First-principles data

Calculations on trirutile Cr₂WO₆ with r²SCAN+rVV10 yield a max. atomic moment of 2.34 μB, a Js of 0.00 T and a magnetic energy difference ΔE = E_other − EFM (lowest-energy other order) of -24 meV per magnetic atom. Experiment gives it an ordered moment of 2.14 μB (for Cr, 4.2 K).
With r2SCAN, we obtain for GdNi₃AlB (P6/mmm) a max. atomic moment of 7.17 μB, a Js of 1.16 T, a magnitude of the spin polarization at the Fermi level of 27 % and a magnetic energy difference ΔE = E_other − EFM (lowest-energy other order) of 21 meV per magnetic atom.
With r2SCAN, we obtain for Sc₃FeGe₃ (C2/m) a max. atomic moment of 2.27 μB, a Js of 0.00 T, a magnitude of the spin polarization at the Fermi level of 0.00 % and a magnetic energy difference ΔE = E_other − EFM (lowest-energy other order) of -44 meV per magnetic atom.
With r2SCAN, we obtain for Y₃U₂O₁₀ (C2/m) (remark: the magnetic order is undecided) a max. atomic moment of 0.49 μB, a Js of 0.06 T and a magnetic energy difference ΔE = E_other − EFM (lowest-energy other order) of 0.0 meV per magnetic atom.